First-principles data

At the r2SCAN-D4//ωB97X-D3(BJ) level, the gas-phase protolysis Ru(dmpd)2 + HCl → Ru(dmpd)Cl + Hdmpd (Hdmpd: 2,4-dimethyl-1,3-pentadiene, dmpd: 2,4-dimethylpentadienyl) (remark: the same calculation in ωB97M-V missed its lab check on activation energies) shows an enthalpy of the singlet transition state for step 2 of 2 relative to the separated reactants at 298 K of 32.8 kJ mol⁻¹. At the PBE0-D3(BJ)//ωB97X-D3(BJ) level, the gas-phase silylation Pt(acac)2 + SiH4 → Pt(SiH3)(acac) + Hacac (Hacac: acetylacetone (enol), acac: acetylacetonate) (remark: not checked against measurements; a far lower saddle may exist) shows an enthalpy of the singlet transition state for step 1 of 2 relative to the separated reactants at 298 K of 105.0 kJ mol⁻¹. At the PW6B95-D3(BJ)//ωB97X-D3(BJ) level, the gas-phase ligand-exchange reaction IrF₆ + SiH₃N(CH₃)₂ → Ir(N(CH₃)₂)F₅ + SiH₃F (remark: not checked against measurements; part of the path wasn't followed, so the barrier may be higher; strong spin-orbit coupling is left out) shows a transition-state enthalpy at 298 K (relative to the separated reactants, doublet path) of -29.1 kJ/mol. At the PW6B95-D3(BJ)//ωB97X-D3(BJ) level, gas-phase ligand exchange between InF₃ and BH₃ to form InHF₂ and BH₂F (remark: not checked against measurements) shows an enthalpy of the singlet transition state for step 2 of 2 relative to the separated reactants at 298 K of -135.0 kJ mol⁻¹.